LDA run on BiTeSe4 [P-1, no. 2], free-standing 2D crystal, 1 layer finished: formation energy = 0.05 eV/atom